First-principles data

compound, space group, system, functional, remark, electron affinity χ [eV]
BaLa2Te4, Cmcm, "(0 0 1) face, top layer BaTe, then Te, from the bulk band edges", HSE06, -, 4.0
BaV2(P2O7)2, P-1, "(0 1 0) face, top layer a half-occupied layer of Ba, then O, from the bulk band edges", r²SCAN+U, -, 3.3
Cu3GaAl2Se6, C2, "(1 1 -2) face, top layer 3 Cu, then 3 Se, 3 Cu, 3 Se and Ga2Al, from the bulk band edges", HSE06, -, 3.8
Fe2GeO5, P-1, "(011) surface, ending in O over O and Fe, from the bulk band edges", HSE06, -, 5.3
MgZnS2, Pna21, "(0 1 0) face, top layer MgZnS2, then MgZnS2, pattern: 2 of 2 that end so, from the bulk band edges", r2SCAN, -, 3.0
MgAs2, I4122, "(1 0 0) face, top layer As, then 2 Mg, from the bulk band edges", r2SCAN, -, 4.5
CuZnGaSe3, Cm, "(010) surface, ending in CuZnGaSe3 over CuZnGaSe3, from the bulk band edges", r2SCAN, -, 4.5
Tm2ZnS4, Pnma, "(0 0 1) face, top layer Zn, then a half-occupied layer of S, S and 4 Tm, from the bulk band edges", r2SCAN, 4f levels left out, 3.5
C3H6MnN4O4, Pca21, "(0 1 0) face, top layer N, then N and N, from the bulk band edges", r²SCAN+rVV10, -, 3.4
ullmannite-type IrSbSe, P213, "(1 1 0) face, top layer Se, then Ir2SbSe, from the bulk band edges", r2SCAN, -, 4.0
Y2AgAuS4, P-6m2, "(11-20) face, top layer Y2AgAuS4, then Y2AgAuS4, from the bulk band edges", HSE06, -, 3.1
Ge5Si11, Cm, "(0 0 1) face, top layer a half-occupied layer of Ge, then Si, from the bulk band edges", HSE06, -, 4.0